Calculated properties

## 4H-SiC, complex formed by antisite Si on the C sublattice and Ga incorporated on the Si sublattice (SiC–GaSi), 4H polytype, charge 0, spin 1/2, on the hexagonal site of Si and the quasi-cubic site of C, about Cs symmetry, nucleus: Si with 3 C at 1.87 to 1.88 Å and 1 Si at 2.15 Å, 2.15 Å from the atom with the most spin, mean of 2 alike
PBEsol on HSE06 geometries results
remark: a mean over unlike nuclei or directions; the isotropic part lacks core polarization
isotropic ²⁹Si hyperfine parameter A_iso: 4.50 MHz
silicon-29 dipolar hyperfine coupling constant (A∥ − A_iso)/2: -2.80 MHz

## w-AlN, native Al interstitial (Alᵢ), total spin moment of 0 μB in the +1 charge state and 1 μB in the 0 charge state
HSE06 + one-dimensional multiphonon theory results
remark: other routes probably dominate; such values missed their lab check badly, and real capture can be far faster
direct multiphonon electron capture cross-section at 300 K, charge state +1: 7.6e-16 cm²
direct multiphonon electron capture cross-section at 150 K, charge state +1: 1.4e-15 cm²
direct multiphonon electron capture cross-section at 450 K, charge state +1: 5.5e-16 cm²
electron trapping coefficient at 300 K via direct multiphonon emission, trap charge state +1 prior to capture: 1.6e-08 cm³/s
activation energy of the electron capture cross-section near 300 K, charge state +1: -0.02 eV

## aqueous oxidation of the Si-H bond of Si-H at a corner of a ten-atom cage cut from silicon and capped with H, as on a (111) face (a cluster model of silicon) by H2O2 with NH3, 3 extra explicit H2O, preassociated etchant at 1 mol/L, multistep oxidation
ωB97M-V/SMD//B3LYP-D4 results
remark: this method missed its lab check
electronic energy ΔE of the prereaction complex referenced to the free reactants: -29.1 kJ mol⁻¹
electronic energy change from the separated reactants to the first transition state (forming the Si-O bond): -0.9 kJ mol⁻¹
E_elec rel. to isolated reactants (INT, adduct): -10.6 kJ mol⁻¹
E_el(product complex) − E_el(separated reactants): -444.7 kJ mol⁻¹

## (101) surface of α-cristobalite SiO₂ with 4.9 Q³ silanols per nm², reaction Y-O-H* + TiCl4 → Y-O-TiCl3* + HCl (next cycle's ligand exchange; following O-H* + YCp3 → O-Y(C5H5)2* + CpH and then O-Y(C5H5)2* + H2O → O-Y(C5H5)(OH)* + CpH and then O-Y(C5H5)(OH)* + H2O → O-Y(OH)2* + CpH; the grafted Y is bonded to three O and one OH of the surface), slab area 1.63 nm² per cell
r2SCAN+rVV10 results
remark: this method missed its lab check on barriers; a surface group had already gained or lost an atom, unlike in the equation; the starting fragment isn't quite the equation's
intrinsic activation energy (adsorbed state to transition state): 0.85 eV
saddle-point energy relative to the reactant asymptote: -1.19 eV
transition-state energy relative to the adsorbed products: 0.24 eV
overall ΔE‡ including the desorption step (greatest rise from any state to any that follows it): 1.03 eV

## Mo(PhEt)2 adsorbed on Mo(110) precovered with 4.6 NH per nm², 1.75 nm² cell, PhEt: ethylbenzene
RPBE//rev-vdW-DF2 results
remark: the same calculation in rev-vdW-DF2 missed its lab check on clean surfaces
adsorption energy E_ads (negative = bound): 1.16 eV
ΔE_ads relative to the clean surface (positive = weaker adsorption): 0.95 eV

## gaseous Ru(CO)2(tBu-dad), name: dicarbonyl(1,4-di-tert-butyl-1,4-diazabutadiene)ruthenium
ωB97M-V//ωB97X-D3(BJ) results
remark: not checked against measurements
VDE (anion): 1.83 eV

## amorphous In-Ga-Zn-O (In:Ga:Zn = 3:1:1), O atom (bonded to 3 In; 3.81 Å from the defect) at an O vacancy holding one H (charge +1; as H on metal; the missing O was bonded to 4 In; nearest metals In at 2.1 Å, In at 2.2 Å, In at 2.6 Å, In at 2.6 Å and In at 3.7 Å)
HSE06 on r2SCAN geometries results
remark: such values missed their lab check; a learned potential made the glass
oxygen-17 quadrupolar coupling C_Q: 5.82 MHz

## single W adatom on Cu(100) with Co in a quarter of its top layer
transition-state theory on r2SCAN+rVV10 results
remark: not checked against measurements; the adatom is metastable, as it's lower once it enters or rearranges the surface; probably depends on the cell's size; functionals disagree on its spin; the added element's arrangement is assumed; the prefactor is assumed, and may be tenfold off
site-exchange rate per path with a top-layer atom, 25 °C: 430 s⁻¹
site-exchange rate per path with a top-layer atom, 100 °C: 59000 s⁻¹
site-exchange rate per path with a top-layer atom, 250 °C: 1.8e+07 s⁻¹
site-exchange rate per path with a top-layer atom, 400 °C: 4.4e+08 s⁻¹

## cubic diamond (C), complex formed by a substitutional S atom and a substitutional B atom (SC–BC), charge state 0, total spin 1/2, point group approx. Cs
PBEsol on HSE06 geometries results
total spin population on the B atoms: 0.01 electrons
total spin population on the C atoms: 0.69 electrons
total spin population on the S atoms: 0.30 electrons

## breaking of the Y-O bond by H₃PO₄(aq) in yttrium silicate modeled as the cluster Y(OH)₂(H₂O)-OSi(OH)₃, plus 3 explicit H2O, etchant conc. 1 M, route beginning with attachment of the incoming group to the metal
ωB97M-V/SMD//B3LYP-D4 results
remark: this method missed its lab check; the metal has fewer neighbors than in many solids, so may react far more easily than its film; the metal may hold too few waters; ωB97M-V's barriers on metals are below measured ones; forms with a further bridge, which can be much lower, were left out
gas-phase electronic energy component of the Gibbs free energy of activation at 25 °C: 16.0 kJ mol⁻¹
continuum solvation term of the activation Gibbs energy ΔG‡ at 25 °C: 29.8 kJ mol⁻¹
zero-point energy contribution to the Gibbs free energy of activation at 25 °C: -4.5 kJ mol⁻¹
thermal enthalpy term ΔH‡_therm of the Gibbs energy of activation at 25 °C: -1.9 kJ mol⁻¹

## Ir (space group No. 225), atomic Cl adsorbate on the (111)-oriented surface, non-reconstructed (332) vicinal, 12.5 Å terraces separated by close-packed type-B steps with triangular microfacets, Cl at the step in 2-fold coordination with edge Ir, Cl–Cl spacing 8.1 Å along the step
RPBE on rescaled PBEsol geometries results
remark: not checked against measurements
E − E(most stable terrace site): -0.65 eV

## an NbOI2-type monolayer of HfOF2, lowest form kept from a search in a 1×1 cell, on the polar form's lattice, space group Pmma
r2SCAN+rVV10 results
remark: not checked against measurements; it has no polar well; only roughly relaxed, and may have returned to the polar or another known form
energy referenced to the polar configuration: -249.00 meV per 8-atom cell
magnitude of the vacuum-level difference across it: 0.00 V
thickness between the outermost atomic planes: 2.40 Å

## Re (space group No. 194), calcium impurity atoms dissolved
DFT-r2SCAN results
remark: this method missed its lab check on differences between solutes; may not be converged with the cell's size; this route is in doubt
equilibrium E_a for diffusion via vacancies, from the ground-state site: 4.00 eV

## RhAl (space group Pm-3m), Zn migration by the vacancy mechanism, on Rh's site, paired with a vacancy of Rh, rich limits set by the pure elements or spontaneous vacancies, ignoring other compounds
RPBE on r2SCAN geometries results
remark: the same calculation in r2SCAN missed its lab check; an upper bound; diffusion in real samples may be far faster
activation energy of diffusion with equilibrium vacancies, Rh-rich: 4.61 eV
activation energy of diffusion with equilibrium vacancies, Al-rich: 3.03 eV

## CH₂CHNCCH₂* → CH₂CNCCH₂* + H* on Co/Si-terminated CoSi₂(110)
rev-vdW-DF2 results
carbon-hydrogen distance in the activated complex (bond being broken): 1.72 Å
rigid-slab imaginary frequency at the first-order saddle point, given as a positive number: 720 cm⁻¹
net charge on the adsorbate at the saddle point (Bader partitioning): -1.94 e
zero-point energy correction to the forward activation energy: -0.18 eV

## amorphous Ga-Zn-O with Ga:Zn = 1:5, Ga atom (neighbours O at 1.81, 1.83 and 1.86 Å; H at 1.64 Å; nearest metal Zn at 2.88 Å; 1.64 Å from the defect) at an O vacancy holding two H (charge +2; as one H on metal and a hydroxyl; the missing O was bonded to 1 Ga and 3 Zn; nearest metals Ga at 1.7 Å, Zn at 2.1 Å, Zn at 2.1 Å, Zn at 2.3 Å and Zn at 3.4 Å)
HSE06 on r2SCAN geometries results
remark: such values missed their lab check; a learned potential made the glass
nuclear quadrupole coupling constant C_Q of ⁷¹Ga: 11.4 MHz
asymmetry parameter η of the electric field gradient tensor: 0.37

## wurtzite GaN (space group No. 186), complex formed by Cd incorporated on the Ga sublattice and Ca incorporated on the Ga sublattice (CdGa–CaGa), charge -1, spin 1/2, about Cs symmetry, nucleus: Ga with 4 N at 1.90 to 1.94 Å, 1.9 Å from the atom with the most spin, mean of 2 alike
DD-PBE0 on HSE06 geometries results
remark: the isotropic part lacks core polarization
⁶⁹Ga isotropic hyperfine coupling: -87.7 MHz
dipolar hyperfine coupling T(⁶⁹Ga) (A∥ = A_iso + 2T): -1.26 MHz

## hydroxylated wurtzite ZnO(0001), with 5.6 bridging OH per nm², reaction O-InMe(dmp)* + H2O → O-In(OH)(dmp)* + CH4 (co-reactant's ligand exchange; following O-H* + InMe2(dmp) → O-InMe(dmp)* + CH4; the grafted In is bonded to one O and one OH of the surface; dmp = 3-dimethylaminopropyl), 1.08 nm² cell
r2SCAN+rVV10 results
remark: other bonds change too; the polar slab has an unscreened field; the reference surface relaxed to a lower form
ZPE correction to the activation barrier, relative to the adsorbed state: -0.09 eV
ΔE_ZPE of the TS with respect to the separated reactants: 0.04 eV
ΔE_ZPE of the overall reaction, from separated reactants to separated products: 0.05 eV

## bare monoclinic HfO2(-111), band of the symmetric Si-C stretch of CH3 bonded to Si (one mode per cell) at the reacting site after the step SiMe2(NMe2)2 → SiMe2(NMe2)* + NMe2*, 1.3 nm² cell
DFT-PBEsol results
remark: the product may have lower forms
average bond length for the stretching mode: 1.855 Å

## O vacancy near the interface of SiO₂ on the polar faces of 4H-SiC, 5.0 Å from interface 1 on the amorphous SiO₂ side, Si-face (0001) 4H-SiC/SiO₂ interface
TASK results
remark: one site in one model; one charge is only metastable; the same calculation in HSE06 missed its lab check
defect level (+2/+1) above E_V of 4H-SiC: -0.63 eV
defect level (+2/0) above E_V of 4H-SiC: -0.85 eV
defect level (+1/0) above E_V of 4H-SiC: -1.08 eV

## amorphous Ga-Zn-O with Ga:Zn = 2:1, O atom (bonded to 2 Ga and 1 Zn at 1.84 to 1.96 Å) (the lower in coupling of 2 such), quenched, defect-free, sample ID 8
LAK on r2SCAN geometries results
remark: such values missed their lab check; a learned potential made the glass
oxygen-17 quadrupolar coupling C_Q: 2.42 MHz

## Zr substituting for one Si atom in the top layer of the Co/Si-terminated CoSi(100) surface
BEEF-vdW on rescaled rev-vdW-DF2 geometries results
remark: the same calculation in rev-vdW-DF2 missed its lab check on pure metals
segregation energy relative to the equivalent site 4.4 Å below the surface (negative if this site is favored): -1.34 eV

## regular Si-Si bond with added 2 H near the interface of SiO2 on relaxed Si0.5Ge0.5(001), 0.7 angstroms inside the Si₀.₅Ge₀.₅ from interface 2
DFT-r2SCAN results
remark: one site in one model; not checked against measurements
passivation reaction energy relative to H₂ molecules, with the Fermi level at Si₀.₅Ge₀.₅ midgap (negative if exothermic): -0.09 eV

## N on O's site near the interface of amorphous HfO2 on amorphous InGaZn4O7, 0.7 Å into the amorphous HfO2 from interface 2, at a site bonded to 3 Hf
TASK results
remark: one site in one model; the defect moves or rebonds away from this site; includes a wider rearrangement of the stack; not converged with the cell's size; its depth differs with its charge; the same calculation in HSE06 missed its lab check
ε(+5/+4) − E_VBM, a-InGaZn₄O₇: 1.22 eV

## the reaction CH3CH(CH2)NCHCH* → CH3CH(CH)NCHCH* + H* on Ni/Si-terminated NiSi(010) (axes b < a < c)
harmonic transition-state theory on rev-vdW-DF2 results
remark: this method missed its lab check on barriers
log₁₀ of the forward rate constant k_f (s⁻¹) at 200 °C: 1.1
log₁₀ of the forward rate constant k_f (s⁻¹) at 300 °C: 3.2
log₁₀ of the forward rate constant k_f (s⁻¹) at 400 °C: 4.7
lg(k_rev/s⁻¹) at 300 °C, site-normalised, unit coverages: 6.7

## O₂(ad) → 2 O(ad) on the dmbd-precovered Ru(101̄5) surface, 1.2 dmbd per nm², 1.69 nm² cell, dmbd: 2,3-dimethylbutadiene
harmonic transition-state theory on RPBE//rev-vdW-DF2 results
remark: an adsorbed state may be short-lived; it may split as it lands
log₁₀ of the forward rate constant k_f (s⁻¹) at 200 °C: 13.0
log₁₀ of the forward rate constant k_f (s⁻¹) at 300 °C: 13.0
log₁₀ of the forward rate constant k_f (s⁻¹) at 400 °C: 13.0

## Sn-O bond breaking by HF₂⁻(aq) in SnO₂ modeled as a Sn(OH)₃-OSn(OH)₃ cluster, plus 3 explicit H2O, etchant conc. 1 M, route beginning with attachment of the incoming group to the metal
ωB97M-V/SMD//B3LYP-D4 results
remark: this method missed its lab check; the change with temperature is unreliable; the metal has fewer neighbors than in many solids, so may react far more easily than its film; the metal may hold too few waters; ωB97M-V's barriers on metals are below measured ones; forms with a further bridge, which can be much lower, were left out
Gibbs free energy barrier at 80 °C (largest rise from the reactants or any preceding minimum): 53.8 kJ mol⁻¹
log10(k_Eyring/s⁻¹) per bond at 80 °C with 1 mol/L etchant: 4.9

## amorphous In-Zn-O with In:Zn = 1:1, In atom (bonded to 6 O; 3.09 Å from the defect) at interstitial H (charge +1; as a hydroxyl; nearest metals In at 2.6 Å, In at 2.7 Å, In at 2.7 Å, In at 2.8 Å and In at 2.9 Å)
LAK on r2SCAN geometries results
remark: such values missed their lab check, which had only other elements; a learned potential made the glass
¹¹⁵In quadrupolar coupling constant C_Q: 149 MHz

## aqueous cleavage of the Si-C bond of SiF₃-CH₂NH₂ (a cluster model of a low-k film, as made or after a plasma) by OH⁻, plus 3 explicit H2O, etchant conc. 1 M, proceeding associatively on a path other than the lowest found
DLPNO-CCSD(T)/CBS//B3LYP-D4 plus ωB97M-V/SMD solvation results
remark: this method missed its lab check
Gibbs free energy barrier at 25 °C (largest rise from the reactants or any preceding minimum): 129.8 kJ mol⁻¹

## YAG (Y₃Al₅O₁₂), Li incorporated on the Y sublattice (LiY)
DFT-HSE06 results
nearest-neighbour distance d_NN of Li (neighbour: O), charge +4: 1.96 Å
Li dopant offset from the lattice site at q = +4: 0.73 Å
nearest-neighbour distance d_NN of Li (neighbour: O), charge +1: 1.93 Å
Li dopant offset from the lattice site at q = +1: 0.77 Å
nearest-neighbour distance d_NN of Li (neighbour: O), charge 0: 2.00 Å
Li dopant offset from the lattice site at q = 0: 0.71 Å

## the reaction Ta(CH3O)(NH2)* → Ta(NH2)* + CH3O* on N-terminated ε-TaN(10-11)
r2SCAN+rVV10//rev-vdW-DF2 results
remark: the same calculation in rev-vdW-DF2 missed its lab check
forward activation barrier from the adsorbed reactant: 1.12 eV

## As₂Se₃ (amorphous), reaction Se-Se + HCl → Se-Cl + H-Se of one molecule with one Se-Se bond, for the bond with the lowest-energy transition state found
rev-vdW-DF2 on r2SCAN+rVV10 geometries results
remark: barely checked against measurements; a learned potential made the glass; probably about 0.2 eV too low, to judge by coupled cluster on molecules
activation energy E_a from the lowest-energy pre-reaction state at the bond: 0.38 eV